Simulation summary

[DD-r2SCAN] baddeleyite-type hafnium oxide, cobalt interstitial defect, net spin 2 μB at charge +3 and 1 μB at charge +2 (remark: the host also self-traps holes; such values missed their lab check): Eem for hole capture at q = +2 (vertical, if radiative) = 0.60 eV, E_opt (vertical), hole photoionization to the valence band from charge +3 = 2.43 eV